the gas-phase dissociative ionization e⁻ + Zn(NHMe) → Zn + NHMe⁺ (rearranged) + 2 e⁻ was studied in CCSD(T)//ωB97X-D3(BJ) (remark: not checked against measurements), where its reaction threshold energy from thermochemistry at 0 K equals 6.69 eV. Within r2SCAN-D4//ωB97X-D3(BJ), the appearance of F⁺ from gaseous RhF2 under electron impact (co-products: RhF + 2 e⁻) (remark: not checked against measurements; an electronic state is unsure) is found to have a reaction threshold energy from thermochemistry at 0 K of 22.14 eV.